Computed values

PBE0-D3(BJ)//ωB97X-D3(BJ) run on gas-phase dissociation SnMe3(SiH3) → SnMe3 + SiH3 (remark: not checked against measurements) finished: BDE(0 K) = 2.81 eV
r²SCAN-D4//ωB97X-D3(BJ) run on reaction SeHBr(g) → SeBr(g) + H(g) (remark: not checked against measurements) finished: BDE(0 K) = 2.91 eV
CCSD(T)//ωB97X-D3(BJ) run on dissociation of gaseous GaF(OH)2 into GaF(OH) and OH (remark: not checked against measurements) finished: BDE(0 K) = 4.41 eV
CCSD(T)//ωB97X-D3(BJ) run on gas-phase dissociation MoMe(CO)3 → MoMe(CO)2 + CO (remark: not checked against measurements) finished: BDE(0 K) = 1.58 eV
PBE0-D3(BJ)//ωB97X-D3(BJ) run on dissociation of gaseous SnCl3(NSi2H6) into SnCl3 and NSi2H6 (remark: not checked against measurements) finished: BDE(0 K) = 3.16 eV
B2GP-PLYP-D3(BJ)//ωB97X-D3(BJ) run on gas-phase dissociation WF5(SMe) → WF4(SMe) + F (remark: not checked against measurements) finished: BDE(0 K) = 4.21 eV
r²SCAN-D4//ωB97X-D3(BJ) run on the gas-phase dissociation NbOBr3 → NbBr3 + O (remark: not checked against measurements) finished: BDE(0 K) = 7.65 eV
ωB97M-V//ωB97X-D3(BJ) run on reaction SiBr2I2(g) → SiBr2I(g) + I(g) (remark: not checked against measurements) finished: BDE(0 K) = 2.88 eV
ωB97M-V//ωB97X-D3(BJ) run on gas-phase dissociation InH2(NMe2) → InH2 + NMe2 (remark: not checked against measurements) finished: BDE(0 K) = 2.70 eV
r²SCAN-D4//ωB97X-D3(BJ) run on reaction RhBr3(g) → RhBr2(g) + Br(g) (remark: not checked against measurements; a ground state's spin is unsure) finished: BDE(0 K) = 1.99 eV
ωB97M-V//ωB97X-D3(BJ) run on the gas-phase dissociation SiH2(nBu) → SiH(nBu) + H (remark: not checked against measurements) finished: BDE(0 K) = 2.71 eV
ωB97M-V//ωB97X-D3(BJ) run on reaction SnOF2(g) → SnOF(g) + F(g) (remark: not checked against measurements) finished: BDE(0 K) = 3.58 eV
CCSD(T)//ωB97X-D3(BJ) run on the gas-phase dissociation ZnMe(OiPr) → ZnMe + OiPr (remark: not checked against measurements) finished: BDE(0 K) = 4.06 eV
ωB97M-V//ωB97X-D3(BJ) run on the gas-phase dissociation TiH3(SH) → TiH2(SH) + H (remark: not checked against measurements) finished: BDE(0 K) = 2.23 eV
ωB97M-V//ωB97X-D3(BJ) run on the gas-phase dissociation SbCl2(SH) → SbCl2 + SH (remark: not checked against measurements) finished: BDE(0 K) = 2.55 eV
PBE0-D3(BJ)//ωB97X-D3(BJ) run on gas-phase dissociation Ni(EtCp)H → NiH + EtCp (remark: not checked against measurements) finished: BDE(0 K) = 2.76 eV
CCSD(T)//ωB97X-D3(BJ) run on reaction TeO2(OH)2(g) → TeO(OH)2(g) + O(g) (remark: not checked against measurements) finished: BDE(0 K) = 2.27 eV
PBE0-D3(BJ)//ωB97X-D3(BJ) run on the gas-phase dissociation SiHF2Br → SiHF2 + Br (remark: not checked against measurements) finished: BDE(0 K) = 4.14 eV
r²SCAN-D4//ωB97X-D3(BJ) run on gas-phase dissociation GeCl2(NCMe) → GeCl2 + MeCN, NCMe: acetonitrile (remark: not checked against measurements) finished: BDE(0 K) = 0.49 eV
r²SCAN-D4//ωB97X-D3(BJ) run on gas-phase dissociation ZnCp2 → ZnCp + Cp (remark: not checked against measurements) finished: BDE(0 K) = 2.38 eV
CCSD(T)//ωB97X-D3(BJ) run on gas-phase dissociation EtPO3H2 → CH3CH2P(O)OH + OH, parent molecule: ethylphosphonic acid (remark: not checked against measurements) finished: BDE(0 K) = 5.15 eV
r²SCAN-D4//ωB97X-D3(BJ) run on the gas-phase dissociation HfCl3(NC4H8) → HfCl2(NC4H8) + Cl, ligand: pyrrolidino (remark: not checked against measurements) finished: BDE(0 K) = 5.30 eV
PBE0-D3(BJ)//ωB97X-D3(BJ) run on gas-phase dissociation MgCp(NCO) → MgCp + NCO (remark: not checked against measurements) finished: BDE(0 K) = 4.72 eV
CCSD(T)//ωB97X-D3(BJ) run on gas-phase dissociation Mg(tBu)Cl → MgCl + tBu (remark: not checked against measurements) finished: BDE(0 K) = 2.14 eV
CCSD(T)//ωB97X-D3(BJ) run on dissociation of gaseous SiCl(OH)2 into SiCl(OH) and OH (remark: not checked against measurements) finished: BDE(0 K) = 3.42 eV
CCSD(T)//ωB97X-D3(BJ) run on reaction PI2(g) → PI(g) + I(g) (remark: not checked against measurements) finished: BDE(0 K) = 1.91 eV
B2GP-PLYP-D3(BJ)//ωB97X-D3(BJ) run on gas-phase dissociation MgCl(NHtBu) → MgCl + NHtBu (remark: not checked against measurements) finished: BDE(0 K) = 3.27 eV
r²SCAN-D4//ωB97X-D3(BJ) run on reaction TiCl3Br(g) → TiCl3(g) + Br(g) (remark: not checked against measurements) finished: BDE(0 K) = 3.52 eV
PBE0-D3(BJ)//ωB97X-D3(BJ) run on reaction HfHCl(g) → HfCl(g) + H(g) (remark: not checked against measurements) finished: BDE(0 K) = 2.87 eV
CCSD(T)//ωB97X-D3(BJ) run on gas-phase dissociation GaMe(OAc) → GaMe + OAc (remark: not checked against measurements) finished: BDE(0 K) = 3.15 eV
PBE0-D3(BJ)//ωB97X-D3(BJ) run on reaction WO2S(g) → WO2(g) + S(g) (remark: not checked against measurements) finished: BDE(0 K) = 4.50 eV
CCSD(T)//ωB97X-D3(BJ) run on gas-phase dissociation NEtMe2 → NEtMe + CH3, parent molecule: ethyldimethylamine (remark: not checked against measurements) finished: BDE(0 K) = 3.26 eV